| Crystal | Space group | Case | Functional | Result |
|---|---|---|---|---|
| Fr4Na3LiTe4 | I-42m | - | HSE06 | alloy formation enthalpy from the P4/nmm parent compounds FrNaTe and FrLiTe 7.900 meV atom⁻¹ |
| TiCoAs | Pnma | Zr substituting for Ti, 1 in 8 | PBEsol | unit-cell parameter a 6.191 Å; cell parameter along the b axis 3.681 Å; lattice parameter c 6.997 Å; average distance from the dopant site to its 11 nearest neighbors 2.763 Å; relative change in mean atomic volume 1.716 % |